Simulation summary

- orthorhombic N2 V1 W1 [Pmm2], niobium on the vanadium site, site fraction 1/8: GGA-PBEsol density of states within about 0.4 eV of the Fermi level 0.438 states/eV per atom